PET-OMat-S+D3(BJ) (machine-learned potential) predicts that the (010) face of silver gallium telluride (AgGaTe2) [P21/c] (film thickness 12.2 Å) has a surface energy σ of 0.37 J/m2.